CuIn₃Sb₂Te₂ (P4̄m2, no. 115) by r2SCAN+rVV10 -> rise of the highest Raman-active line for 1% of linear compression 6.61 cm⁻¹
La₃Rh₄Ge₄ (Immm, no. 71) by GGA-PBEsol -> rise of the highest Raman-active line for 1% of linear compression 15.3 cm⁻¹
Sc₂GeTe₄ (C2/m, no. 12) by r2SCAN+rVV10 -> rise of the highest Raman-active line for 1% of linear compression 6.39 cm⁻¹
ScIrGe (Pnma, no. 62) by r2SCAN meta-GGA -> rise of the highest Raman-active line for 1% of linear compression 14.8 cm⁻¹
MoGeSi (P3₂12, no. 153) by r2SCAN meta-GGA -> rise of the highest Raman-active line for 1% of linear compression 15.7 cm⁻¹
Hf₂CuGe₂ (C2/m, no. 12) by r2SCAN meta-GGA -> rise of the highest Raman-active line for 1% of linear compression 15.6 cm⁻¹